Relaxed structures from a DFT study of Gd in place of Hf at the 180° domain wall on (110) in polar orthorhombic (Pca21) HfO2

They can include metastable forms and reference structures, such as a clean host or a free molecule. Learned potentials proposed many of the starting structures, and made any amorphous part.

The defect with the wall at one place (GdHf71O144, charge -1), relaxed in r2SCAN+rVV10:
216
Lattice="10.0866 0 0 5.0433 7.2485 0 -0.0003 -2.2164 32.4521" pbc="T T T"
O 2.246 2.005 0.066
O 7.289 2.005 0.067
Hf 7.675 3.919 0.71
Hf 12.718 3.92 0.71
Hf 2.427 0.139 0.831
Hf 7.47 0.139 0.831
O 4.588 2.913 1.025
O 9.631 2.913 1.025
O 6.318 5.591 1.012
O 11.361 5.591 1.012
O 8.835 5.638 1.113
O 13.878 5.638 1.113
O 3.759 0.584 2.429
O 8.803 0.584 2.429
O 6.999 3.279 2.513
O 12.042 3.278 2.513
O 1.241 0.602 2.618
O 6.284 0.602 2.619
Hf 5.044 6.066 2.734
Hf 10.088 6.066 2.734
Hf 5.071 2.305 2.885
Hf 10.114 2.305 2.885
O 4.436 4.239 3.407
O 9.48 4.239 3.408
O 6.932 5.733 3.755
O 11.976 5.733 3.755
Hf 2.541 0.449 4.301
Hf 7.584 0.449 4.301
Hf 7.596 3.943 4.43
Hf 12.639 3.943 4.429
O 3.804 2.111 4.606
O 8.847 2.112 4.606
O 9.422 6.654 4.632
O 14.465 6.654 4.632
O 6.328 2.232 4.688
O 11.371 2.232 4.688
O 1.858 -0.127 6.113
O 6.9 -0.126 6.112
O 3.809 4.299 6.086
O 8.851 4.301 6.088
O 6.328 4.405 6.191
O 11.371 4.406 6.191
Hf 5.063 2.578 6.352
Hf 10.106 2.579 6.353
Hf 5.062 6.079 6.475
Hf 10.104 6.079 6.476
O 4.384 0.771 6.983
O 9.427 0.773 6.981
O 6.906 2.269 7.396
O 11.951 2.268 7.391
Hf 7.583 4.219 7.918
Hf 12.628 4.22 7.914
Hf 7.581 0.469 8.05
Hf 2.539 0.47 8.051
O 8.841 5.894 8.191
O 13.883 5.896 8.184
O 4.376 3.165 8.259
O 9.418 3.168 8.261
O 6.317 6.009 8.29
O 11.359 6.011 8.29
O 3.802 0.816 9.702
O 8.844 0.817 9.697
O 6.896 3.656 9.73
O 11.928 3.654 9.717
O 1.283 0.931 9.8
O 6.326 0.934 9.805
Hf 5.062 6.352 9.972
Hf 10.105 6.354 9.97
Hf 5.061 2.602 10.094
Hf 10.1 2.597 10.093
O 4.376 4.551 10.571
O 9.429 4.552 10.594
O 6.914 6.048 10.997
O 11.959 6.058 10.994
Hf 2.535 0.735 11.546
Hf 7.587 0.742 11.545
Hf 12.607 4.243 11.645
Hf 7.58 4.241 11.665
O 3.794 2.423 11.799
O 8.841 2.422 11.801
O 4.381 -0.299 11.884
O 9.448 -0.276 11.88
O 6.329 2.524 11.904
O 11.364 2.51 11.896
O 13.867 4.659 13.233
O 8.84 4.578 13.316
O 1.855 0.151 13.369
O 6.894 0.174 13.368
O 6.323 4.704 13.382
O 11.351 4.707 13.356
Hf 5.046 2.899 13.568
Hf 10.126 2.868 13.585
Hf 5.055 -0.876 13.723
Hf 10.096 -0.886 13.727
O 4.401 1.093 14.247
O 9.439 1.087 14.237
O 11.995 2.569 14.578
O 6.886 2.58 14.68
Hf 7.615 4.51 15.134
Hf 12.617 4.511 15.105
Hf 2.516 0.744 15.299
Hf 7.561 0.731 15.297
O 4.405 3.653 15.341
O 3.761 -1.036 15.393
O 8.795 -1.018 15.409
O 6.262 -1.042 15.546
O 9.571 3.553 15.483
O 1.233 -1.025 15.587
O 6.376 1.015 16.942
O 11.354 1.187 16.915
O 3.754 1.13 16.992
O 8.846 1.251 17.011
O 7.314 3.938 17.015
O 12.213 3.899 16.991
Hf 4.956 -0.59 17.207
Hf 9.992 -0.565 17.223
Gd 5.184 2.898 17.224
Hf 10.199 2.907 17.323
O 9.875 4.811 18.002
O 7.96 -0.845 18.129
O 4.835 4.905 18.083
O 2.911 -0.857 18.168
Hf 2.526 1.074 18.756
Hf 7.567 1.073 18.753
Hf 7.776 4.528 18.904
Hf 12.831 4.534 18.878
O 5.587 0.075 19.09
O 10.646 0.122 19.087
O 3.845 2.734 19.15
O 8.948 2.729 19.078
O 11.445 2.8 19.142
O 6.468 2.787 19.238
O 6.437 5.005 20.51
O 11.491 4.98 20.493
O 3.18 0.422 20.585
O 8.225 0.423 20.577
O 8.964 4.998 20.684
O 13.999 5.007 20.698
Hf 5.149 3.22 20.762
Hf 10.206 3.219 20.773
Hf 5.119 -0.537 20.934
Hf 10.166 -0.537 20.926
O 5.737 1.392 21.494
O 10.801 1.399 21.48
O 8.316 2.889 21.829
O 3.258 2.892 21.855
Hf 7.648 4.854 22.346
Hf 12.695 4.855 22.349
Hf 2.594 1.099 22.475
Hf 7.63 1.104 22.469
O 1.335 -0.735 22.679
O 6.381 -0.738 22.675
O 5.821 3.802 22.701
O 10.855 3.811 22.7
O 3.858 -0.62 22.761
O 8.902 -0.605 22.756
O 6.39 1.45 24.164
O 11.432 1.454 24.163
O 8.324 4.275 24.181
O 13.374 4.283 24.185
O 3.868 1.557 24.263
O 8.909 1.56 24.258
Hf 5.127 -0.263 24.396
Hf 10.168 -0.261 24.394
Hf 5.125 3.236 24.516
Hf 10.167 3.236 24.517
O 5.792 5.18 25.058
O 10.836 5.179 25.058
O 3.277 -0.569 25.469
O 8.32 -0.567 25.469
Hf 2.604 1.376 25.966
Hf 7.647 1.376 25.965
Hf 7.642 4.873 26.086
Hf 12.687 4.874 26.088
O 5.809 0.328 26.337
O 10.851 0.33 26.336
O 6.377 3.045 26.256
O 11.421 3.046 26.257
O 3.856 3.152 26.358
O 8.9 3.152 26.357
O 3.285 0.798 27.816
O 8.329 0.799 27.816
O 6.382 5.219 27.759
O 11.425 5.219 27.76
O 8.905 5.339 27.841
O 13.948 5.339 27.841
Hf 5.112 3.509 28.008
Hf 10.155 3.509 28.008
Hf 5.122 -0.245 28.141
Hf 10.165 -0.245 28.141
O 5.774 1.72 28.694
O 10.817 1.72 28.694
O 8.271 3.213 29.041
O 13.315 3.213 29.041
Hf 7.636 5.147 29.555
Hf 12.68 5.147 29.556
Hf 2.618 1.387 29.705
Hf 7.661 1.387 29.705
O 1.377 -0.4 29.829
O 6.421 -0.4 29.829
O 5.708 4.173 29.933
O 10.752 4.173 29.933
O 3.901 -0.382 30.019
O 8.945 -0.382 30.019
O 3.869 1.813 31.335
O 8.913 1.813 31.335
O 6.386 1.86 31.435
O 11.429 1.86 31.435
O 8.117 4.538 31.421
O 13.161 4.538 31.421
Hf 5.235 0.063 31.609
Hf 10.278 0.063 31.609
Hf 5.03 3.532 31.729
Hf 10.073 3.532 31.729
O 0.373 -1.803 32.382
O 5.417 -1.803 32.382

The defect with the wall at one place (GdHf71O144, charge -1), relaxed in r2SCAN+rVV10:
216
Lattice="10.0866 0 0 5.0433 7.2485 0 -0.0003 -2.2164 32.4521" pbc="T T T"
O 2.248 2.005 0.066
O 7.291 2.005 0.066
Hf 7.677 3.919 0.711
Hf 12.72 3.919 0.711
Hf 2.428 0.139 0.832
Hf 7.471 0.139 0.832
O 4.59 2.914 1.025
O 9.633 2.914 1.026
O 6.319 5.591 1.013
O 11.363 5.591 1.013
O 8.836 5.638 1.114
O 13.879 5.638 1.113
O 3.76 0.584 2.43
O 8.804 0.584 2.429
O 7 3.278 2.514
O 12.043 3.278 2.513
O 1.242 0.603 2.619
O 6.285 0.603 2.619
Hf 5.045 6.066 2.735
Hf 10.089 6.066 2.735
Hf 5.072 2.305 2.885
Hf 10.115 2.305 2.885
O 4.437 4.239 3.408
O 9.48 4.24 3.408
O 6.932 5.733 3.755
O 11.976 5.733 3.755
Hf 2.541 0.449 4.301
Hf 7.585 0.449 4.301
Hf 7.596 3.943 4.431
Hf 12.639 3.943 4.43
O 3.804 2.111 4.606
O 8.847 2.112 4.606
O 9.422 6.654 4.632
O 14.465 6.654 4.632
O 6.328 2.233 4.689
O 11.371 2.233 4.689
O 1.857 -0.127 6.113
O 6.899 -0.126 6.112
O 3.808 4.3 6.086
O 8.851 4.301 6.087
O 6.327 4.405 6.192
O 11.371 4.406 6.192
Hf 5.062 2.579 6.352
Hf 10.105 2.579 6.353
Hf 5.061 6.079 6.475
Hf 10.103 6.079 6.476
O 4.383 0.771 6.981
O 9.425 0.773 6.979
O 6.905 2.269 7.396
O 11.949 2.269 7.393
Hf 7.582 4.219 7.919
Hf 12.627 4.219 7.918
Hf 2.537 0.47 8.05
Hf 7.58 0.47 8.049
O 8.839 5.894 8.189
O 13.882 5.895 8.183
O 4.375 3.166 8.259
O 9.417 3.169 8.26
O 6.316 6.01 8.289
O 11.359 6.01 8.291
O 3.801 0.818 9.698
O 8.843 0.817 9.692
O 6.891 3.657 9.729
O 11.927 3.654 9.722
O 1.28 0.932 9.802
O 6.323 0.933 9.806
Hf 5.058 6.352 9.969
Hf 10.101 6.353 9.969
Hf 5.058 2.604 10.094
Hf 10.098 2.599 10.094
O 4.366 4.551 10.573
O 9.419 4.552 10.59
O 6.902 6.044 11.001
O 11.944 6.052 11.004
Hf 2.532 0.738 11.542
Hf 7.582 0.744 11.544
Hf 7.577 4.244 11.668
Hf 12.607 4.246 11.655
O 3.789 2.424 11.8
O 8.835 2.422 11.797
O 4.372 -0.304 11.878
O 9.435 -0.282 11.871
O 6.321 2.534 11.903
O 11.356 2.524 11.905
O 13.868 4.65 13.249
O 8.839 4.577 13.314
O 1.851 0.165 13.351
O 6.89 0.186 13.354
O 6.316 4.703 13.411
O 11.352 4.703 13.401
Hf 5.04 2.896 13.572
Hf 10.107 2.87 13.589
Hf 5.054 -0.87 13.717
Hf 10.09 -0.877 13.719
O 4.373 1.082 14.22
O 9.413 1.08 14.207
O 11.939 2.563 14.621
O 6.861 2.573 14.677
Hf 12.608 4.514 15.138
Hf 7.597 4.512 15.155
Hf 2.534 0.752 15.292
Hf 7.58 0.754 15.302
O 8.829 -1.039 15.425
O 4.32 3.563 15.363
O 8.848 6.173 15.408
O 1.272 -0.959 15.54
O 6.313 -0.968 15.521
O 9.457 3.483 15.502
O 3.765 0.983 16.953
O 6.403 1.117 17.036
O 8.873 1.13 16.951
O 11.383 1.253 17.029
O 11.974 3.934 16.998
O 7.084 3.99 17.017
Hf 5.104 -0.617 17.227
Hf 10.125 -0.581 17.231
Gd 5.07 2.892 17.287
Hf 10.111 2.904 17.349
O 9.513 4.857 17.93
O 4.343 4.97 17.929
O 1.886 -0.892 18.278
O 6.94 -0.905 18.31
Hf 2.561 1.041 18.766
Hf 7.611 1.041 18.775
Hf 7.597 4.529 18.93
Hf 12.62 4.521 18.924
O 8.834 2.744 19.052
O 4.487 0.074 19.153
O 9.54 0.115 19.159
O 3.734 2.736 19.151
O 11.32 2.758 19.213
O 6.355 2.757 19.296
O 2.083 0.436 20.643
O 11.375 4.94 20.577
O 6.331 4.962 20.567
O 7.134 0.422 20.652
O 8.864 5.004 20.655
O 13.899 5.011 20.665
Hf 4.967 3.199 20.81
Hf 10.013 3.2 20.824
Hf 5.178 -0.57 20.938
Hf 10.213 -0.569 20.937
O 4.786 1.337 21.616
O 9.835 1.34 21.623
O 7.972 2.934 21.759
O 12.988 2.932 21.785
Hf 7.568 4.848 22.372
Hf 12.614 4.849 22.376
Hf 2.73 1.063 22.496
Hf 7.776 1.066 22.5
O 3.886 -0.736 22.69
O 8.929 -0.728 22.697
O 5.617 3.838 22.708
O 10.647 3.843 22.711
O 1.366 -0.684 22.793
O 6.411 -0.683 22.798
O 6.444 1.509 24.119
O 11.486 1.509 24.12
O 8.234 4.208 24.196
O 13.285 4.213 24.2
O 3.917 1.531 24.299
O 8.959 1.532 24.301
Hf 5.151 -0.252 24.397
Hf 10.196 -0.251 24.398
Hf 5.123 3.237 24.549
Hf 10.165 3.236 24.552
O 5.749 5.173 25.097
O 10.792 5.172 25.098
O 3.255 -0.578 25.437
O 8.3 -0.577 25.44
Hf 2.609 1.381 25.965
Hf 7.651 1.381 25.966
Hf 7.636 4.873 26.089
Hf 12.68 4.873 26.091
O 5.811 0.34 26.321
O 10.855 0.34 26.322
O 6.381 3.039 26.29
O 11.425 3.039 26.292
O 3.856 3.151 26.37
O 8.899 3.152 26.37
O 3.284 0.792 27.811
O 8.327 0.793 27.812
O 6.382 5.229 27.767
O 11.425 5.23 27.767
O 8.906 5.342 27.84
O 13.95 5.342 27.841
Hf 5.115 3.513 28.015
Hf 10.159 3.513 28.015
Hf 5.126 -0.243 28.14
Hf 10.17 -0.243 28.14
O 5.769 1.715 28.699
O 10.812 1.716 28.7
O 8.27 3.213 29.043
O 13.313 3.213 29.043
Hf 7.64 5.15 29.556
Hf 12.683 5.15 29.557
Hf 2.619 1.387 29.705
Hf 7.663 1.387 29.706
O 1.381 -0.399 29.832
O 6.424 -0.399 29.832
O 5.711 4.174 29.937
O 10.755 4.174 29.937
O 3.907 -0.38 30.014
O 8.95 -0.38 30.015
O 3.871 1.812 31.335
O 8.915 1.812 31.335
O 6.389 1.86 31.435
O 11.432 1.86 31.435
O 8.121 4.54 31.423
O 13.164 4.54 31.423
Hf 5.237 0.063 31.61
Hf 10.281 0.063 31.61
Hf 5.031 3.532 31.732
Hf 10.074 3.532 31.732
O 0.376 -1.802 32.383
O 5.419 -1.802 32.384

The defect with the wall at one place (GdHf71O144, charge -1), relaxed in r2SCAN+rVV10:
216
Lattice="10.0866 0 0 5.0433 7.2485 0 -0.0003 -2.2164 32.4521" pbc="T T T"
O 2.226 2.003 0.068
O 7.269 2.003 0.068
Hf 7.654 3.92 0.709
Hf 12.698 3.92 0.708
Hf 2.414 0.14 0.834
Hf 7.457 0.14 0.834
O 4.572 2.917 1.029
O 9.615 2.917 1.029
O 6.303 5.592 1.013
O 11.346 5.592 1.013
O 8.818 5.635 1.119
O 13.861 5.635 1.119
O 3.758 0.585 2.428
O 8.801 0.585 2.427
O 6.997 3.281 2.515
O 12.04 3.281 2.515
O 1.239 0.604 2.617
O 6.282 0.604 2.617
Hf 5.042 6.068 2.733
Hf 10.086 6.068 2.734
Hf 5.074 2.308 2.884
Hf 10.117 2.308 2.884
O 4.444 4.242 3.408
O 9.487 4.242 3.408
O 6.94 5.736 3.752
O 11.983 5.736 3.752
Hf 2.55 0.453 4.296
Hf 7.594 0.453 4.296
Hf 7.61 3.947 4.429
Hf 12.653 3.947 4.428
O 3.817 2.113 4.605
O 8.86 2.114 4.606
O 9.435 6.659 4.632
O 14.479 6.659 4.632
O 6.342 2.233 4.684
O 11.385 2.233 4.684
O 1.889 -0.124 6.112
O 6.931 -0.122 6.112
O 3.837 4.303 6.08
O 8.879 4.305 6.082
O 6.355 4.408 6.186
O 11.399 4.41 6.186
Hf 5.091 2.583 6.349
Hf 10.135 2.584 6.35
Hf 5.094 6.084 6.47
Hf 10.136 6.084 6.471
O 4.421 0.775 6.978
O 9.464 0.777 6.977
O 6.944 2.274 7.389
O 11.99 2.273 7.384
Hf 7.623 4.226 7.908
Hf 12.668 4.227 7.905
Hf 2.583 0.474 8.046
Hf 7.626 0.475 8.046
O 8.885 5.897 8.188
O 13.926 5.899 8.181
O 4.42 3.172 8.255
O 9.462 3.176 8.258
O 6.36 6.01 8.28
O 11.403 6.014 8.282
O 3.864 0.82 9.694
O 8.905 0.821 9.69
O 6.958 3.662 9.724
O 11.989 3.66 9.71
O 1.344 0.936 9.788
O 6.387 0.939 9.797
Hf 5.124 6.358 9.968
Hf 10.168 6.361 9.967
Hf 5.126 2.61 10.082
Hf 10.165 2.603 10.082
O 4.448 4.557 10.567
O 9.505 4.559 10.594
O 6.993 6.057 10.975
O 12.035 6.067 10.977
Hf 2.608 0.742 11.53
Hf 7.663 0.748 11.533
Hf 12.679 4.25 11.638
Hf 7.657 4.25 11.655
O 3.873 2.427 11.791
O 8.92 2.428 11.793
O 4.458 -0.291 11.888
O 9.526 -0.268 11.879
O 6.411 2.524 11.887
O 11.444 2.508 11.878
O 13.945 4.664 13.223
O 8.918 4.58 13.32
O 6.414 4.714 13.343
O 11.432 4.712 13.329
O 1.937 0.16 13.353
O 6.975 0.177 13.357
Hf 5.148 2.897 13.545
Hf 10.226 2.866 13.566
Hf 0.1 -0.891 13.721
Hf 5.147 -0.882 13.719
O 9.531 1.094 14.248
O 4.502 1.107 14.275
O 12.143 2.582 14.537
O 7.03 2.586 14.638
Hf 7.719 4.504 15.124
Hf 12.751 4.512 15.101
Hf 7.618 0.733 15.287
Hf 2.577 0.76 15.282
O 4.649 3.754 15.293
O 3.86 -1.029 15.394
O 8.897 -0.994 15.414
O 9.766 3.592 15.441
O 6.38 -1.053 15.536
O 1.355 -1.022 15.566
O 6.341 1.041 16.916
O 11.305 1.221 16.876
O 3.725 1.121 17.014
O 8.809 1.23 17.039
O 7.772 3.82 17.011
O 12.705 3.834 16.971
Hf 5.023 -0.595 17.191
Hf 10.09 -0.561 17.201
Gd 5.067 2.923 17.245
Hf 10.028 2.916 17.335
O 10.499 4.845 17.937
O 5.592 4.969 17.993
O 3.113 -0.9 18.227
O 8.178 -0.916 18.19
Hf 2.491 1.087 18.735
Hf 7.529 1.066 18.744
Hf 12.524 4.549 18.878
Hf 7.489 4.572 18.909
O 5.672 0.028 19.108
O 10.704 0.106 19.107
O 11.308 2.726 19.115
O 8.819 2.841 19.104
O 6.337 2.711 19.239
O 3.72 2.856 19.154
O 3.147 0.483 20.571
O 8.188 0.476 20.575
O 11.308 4.927 20.557
O 6.264 4.961 20.583
O 8.793 5.012 20.671
O 13.836 5.022 20.661
Hf 5.01 3.202 20.784
Hf 10.054 3.196 20.79
Hf 5.002 -0.547 20.927
Hf 10.051 -0.541 20.919
O 5.638 1.379 21.507
O 10.708 1.393 21.489
O 3.156 2.891 21.874
O 8.208 2.886 21.858
Hf 7.535 4.842 22.367
Hf 12.585 4.84 22.359
Hf 2.492 1.093 22.484
Hf 7.525 1.093 22.482
O 1.229 -0.734 22.669
O 6.274 -0.744 22.662
O 5.71 3.784 22.728
O 10.746 3.793 22.725
O 3.749 -0.624 22.765
O 8.795 -0.616 22.76
O 6.301 1.435 24.177
O 11.344 1.441 24.175
O 8.236 4.267 24.196
O 13.283 4.275 24.194
O 3.777 1.55 24.27
O 8.819 1.552 24.267
Hf 5.032 -0.274 24.401
Hf 10.076 -0.271 24.399
Hf 5.035 3.224 24.536
Hf 10.079 3.224 24.535
O 5.712 5.176 25.066
O 10.754 5.175 25.067
O 3.195 -0.576 25.477
O 8.238 -0.575 25.477
Hf 2.522 1.366 25.978
Hf 7.566 1.366 25.977
Hf 7.566 4.865 26.096
Hf 12.61 4.866 26.095
O 5.729 0.321 26.342
O 10.772 0.323 26.341
O 6.301 3.04 26.266
O 11.345 3.04 26.266
O 3.778 3.145 26.372
O 8.822 3.143 26.372
O 3.223 0.789 27.821
O 8.266 0.789 27.822
O 6.318 5.215 27.769
O 11.362 5.215 27.769
O 8.843 5.334 27.847
O 13.886 5.334 27.847
Hf 5.049 3.501 28.016
Hf 10.093 3.502 28.016
Hf 5.064 -0.253 28.151
Hf 10.107 -0.253 28.151
O 5.718 1.713 28.702
O 10.761 1.713 28.702
O 8.216 3.207 29.047
O 13.259 3.207 29.047
Hf 7.585 5.141 29.563
Hf 12.628 5.141 29.562
Hf 2.571 1.38 29.712
Hf 7.614 1.38 29.712
O 1.331 -0.405 29.836
O 6.374 -0.405 29.836
O 5.662 4.167 29.937
O 10.705 4.167 29.938
O 3.855 -0.387 30.026
O 8.898 -0.387 30.026
O 3.838 1.811 31.335
O 8.881 1.811 31.335
O 6.353 1.855 31.44
O 11.396 1.855 31.44
O 8.085 4.53 31.424
O 13.129 4.53 31.423
Hf 5.199 0.059 31.613
Hf 10.242 0.059 31.613
Hf 5.002 3.528 31.737
Hf 10.045 3.528 31.737
O 0.344 -1.804 32.387
O 5.388 -1.804 32.387
